Calculated properties

With PBEsol, we obtain for LuSeF (P4/nmm, No. 129) (remark: doubtful) an average high-frequency dielectric constant of 7.325 and an orientationally averaged refractive index in the long-wavelength limit of 2.707.
With PBEsol+D3(BJ), we obtain for SiCN2 (Pmn2_1, No. 31) an average high-frequency dielectric constant of 5.583 and an orientationally averaged refractive index in the long-wavelength limit of 2.363.
Calculations on CsRb3Pb4I12 (Pm) with r2SCAN yield an average high-frequency dielectric constant of 4.381 and an orientationally averaged refractive index in the long-wavelength limit of 2.093.
Calculations on Mg2HgZnSe4 (I-42m) with PBEsol (remark: doubtful) yield an average high-frequency dielectric constant of 6.891 and an orientationally averaged refractive index in the long-wavelength limit of 2.625.
Calculations on ZrSnO4 (C2/c, No. 15) with r2SCAN yield an average high-frequency dielectric constant of 4.701 and an orientationally averaged refractive index in the long-wavelength limit of 2.168.
Calculations on Cd4ZnTe5 (I-4m2, No. 119) with PBEsol (remark: doubtful) yield an average high-frequency dielectric constant of 9.085 and an orientationally averaged refractive index in the long-wavelength limit of 3.014.
With LDA, we obtain for Ca2MgTe3 (P-3m1, No. 164) an average high-frequency dielectric constant of 7.463, an orientationally averaged refractive index in the long-wavelength limit of 2.732 and a ne − no of 0.006.
Calculations on Ga4SiGe3O14 (R-3m, No. 166) with r2SCAN yield an average high-frequency dielectric constant of 4.291 and an orientationally averaged refractive index in the long-wavelength limit of 2.071.
Calculations on Sb3GaS3Se3 (R3) with HLE16 yield an average high-frequency dielectric constant of 12.54 and an orientationally averaged refractive index in the long-wavelength limit of 3.541.
Calculations on NaZn2GaO4 (I-42m, No. 121) with PBEsol+U yield an average high-frequency dielectric constant of 3.867 and an orientationally averaged refractive index in the long-wavelength limit of 1.966.
Calculations on Zn2Ge2P3Sb (C2, No. 5) (in the unit cell of Zn2Ge2P3As) with r2SCAN (remark: doubtful) yield an average high-frequency dielectric constant of 12.05 and an orientationally averaged refractive index in the long-wavelength limit of 3.471.
Calculations on SrSnO3 (strontium stannate) (C2/m, No. 12) (in the unit cell of CaSnO3) with r2SCAN+D3(BJ) yield an average high-frequency dielectric constant of 3.628 and an orientationally averaged refractive index in the long-wavelength limit of 1.905.
With r2SCAN, we obtain for MgZnS2 (Pna2_1, No. 33) an average high-frequency dielectric constant of 4.486 and an orientationally averaged refractive index in the long-wavelength limit of 2.118.
Calculations on La2Sc2InN5 (R3m, No. 160) with PBEsol (remark: doubtful) yield an average high-frequency dielectric constant of 12.64 and an orientationally averaged refractive index in the long-wavelength limit of 3.555.
Calculations on LiCu3TiTe4 (P-43m, No. 215) (biaxially strained by +3% in the (111) plane) with HLE16 yield an average high-frequency dielectric constant of 6.810 and an orientationally averaged refractive index in the long-wavelength limit of 2.610.
Calculations on Rb2Po (I4/mmm, No. 139) with r2SCAN yield an average high-frequency dielectric constant of 3.493 and an orientationally averaged refractive index in the long-wavelength limit of 1.869.